Calculated properties

amorphous InGaZnO4, In atom (bonded to 5 O; 3.68 Å from the defect) at interstitial H (charge +1; as a hydroxyl; nearest metals Zn at 2.5 Å, Zn at 2.5 Å, In at 2.6 Å, In at 2.8 Å and In at 3.1 Å)
functional: HSE06 on r2SCAN geometries
remark: such values missed their lab check, which had only other elements; a learned potential made the glass; includes a lasting rearrangement of the glass; the sign means little, as η is near 1
nuclear quadrupole interaction constant C_Q(¹¹⁵In): 230 MHz